I-42d MgSiAs2(001) on I-42d ZnSnAs2(100) / r2SCAN+rVV10 / work of separation: 2.11 J/m² / shortest distance across: 2.36 Å / interface dipole: 0.33 eV
hexagonal Co(0001)/hexagonal NaO(10-10) stack / r2SCAN+rVV10 (remark: this method failed a lab check: work of separation) / work of separation: 2.11 J/m²
Re(0001) in contact with InTaO₄(−111) / r2SCAN+rVV10 (remark: this method failed a lab check: a work of adhesion's change between two substrates) / work of separation: 1.62 J/m² / work of adhesion (at most twice the metal's surface energy): 1.62 J/m² / contact angle: 120 degrees
orthorhombic Ag₃AsS₄(110)/monoclinic HfO₂(10-1) stack / r2SCAN+rVV10 / work of separation: 0.61 J/m² / shortest distance across: 2.18 Å / interface dipole: 0.05 eV
rhombohedral MgTiO₃(10-14)/cubic Dy₂O₃(110) stack / r2SCAN+rVV10 / work of separation: 1.58 J/m² / shortest distance across: 1.86 Å / interface dipole: 1.42 eV
Cr(110) in contact with ReB₂(11−20) / r2SCAN+rVV10 (remark: this method failed its lab check) / work of separation: 5.06 J/m² / work of adhesion (at most twice the metal's surface energy): 5.06 J/m² / contact angle: 52 degrees
antifluorite K₂S(111)/rhombohedral CaSnF₆(01-12) stack / r2SCAN+rVV10 / work of separation: 0.13 J/m² / shortest distance across: 2.58 Å / interface dipole: -0.67 eV
Ti(0001) in contact with LaScO₃(100) / r2SCAN+rVV10 (remark: this method failed a lab check: a work of adhesion's change between two substrates) / work of separation: 2.28 J/m² / work of adhesion (at most twice the metal's surface energy): 2.28 J/m² / contact angle: 93 degrees
tetragonal MgF₂(100)/cubic La₂Hf₂O₇(110) stack / r2SCAN+rVV10 / work of separation: 0.63 J/m² / shortest distance across: 1.91 Å / interface dipole: 0.86 eV
Re(0001) in contact with Mg-ended KMgF₃(001) / r2SCAN+rVV10 (remark: this method failed a lab check: a work of adhesion's change between two substrates) / work of separation: 0.58 J/m² / work of adhesion (at most twice the metal's surface energy): 0.58 J/m² / contact angle: 145 degrees
R32 Ni3S2(10-11) on P21/m HfTe3(001) / r2SCAN+rVV10 / work of separation: 0.70 J/m² / shortest distance across: 2.63 Å / contact potential: -0.20 eV
C15 ScNi₂(111)/hexagonal TaB₂(10-11) stack / r2SCAN+rVV10 / work of separation: 4.17 J/m² / shortest distance across: 2.04 Å / contact potential: 0.32 eV
Pt(001) on TiSi(210) (FeB structure) / r2SCAN+rVV10 (remark: this method failed its lab check) / work of separation: 4.70 J/m² / work of adhesion (at most twice the metal's surface energy): 4.70 J/m² / contact angle: 28 degrees
hexagonal CaIn₂P₂(0001)/cubic CeO₂(111) stack / r2SCAN+rVV10 / work of separation: 1.65 J/m² / shortest distance across: 2.04 Å / interface dipole: -0.91 eV
AgMg(110) in contact with Ta-ended Ta₂AlC(0001) / r2SCAN+rVV10 / work of separation: 3.40 J/m² / work of adhesion (at most twice the metal's surface energy): 2.18 J/m² / contact angle: 0 degrees / spacing: 2.45 Å
stack of two HfTe₃ monolayers / r2SCAN+rVV10 (remark: this method failed a lab check: work of separation) / work of separation: 0.38 J/m²